Task: estimate the r2SCAN meta-GGA result for Sc2Mo2C3 in C2/m.
Answer: DOS near E_F (about ±0.2 eV) 0.346 states/eV per atom

Q: What does HISS give for WIr8 in I4/mmm?
A: The DOS near E_F (about ±0.2 eV) is 0.527 states/eV per atom.